ScIr7 [Fm-3m] by r²SCAN => calculated energy gap 0.0 eV
NiPt [P2] by HSE06 => calculated energy gap 0.0 eV [measured: Pt0.5Ni0.5 (alloy, disordered fcc, Fm-3m): band gap 0 eV (a metal, no gap)]
K₄U₃TiN₈ [C2] by HSE06 => calculated energy gap 2.5 eV
Na₂PmHoS₄ [P2/m] by HSE06 (remark: 4f levels left out) => calculated energy gap 3.1 eV
NdSbTe [P4/nmm] by HSE06 (remark: 4f levels left out) => calculated energy gap 0.0 eV
Sr₃As₄ [Fdd2] by GW (G0W0@r2SCAN) => calculated energy gap 1.3 eV
LiGdNiGe [F-43m] by HSE06 => calculated energy gap 0.8 eV
RbYMnWO₆ [P2₁] by HSE06 => calculated energy gap 3.4 eV